With HSE06 with spin-orbit coupling where it matters, averaged at 300 K, over all directions, we obtain for β-AgBiSe₂ an avg. mh* at the HSE06 level of 0.24 m_e.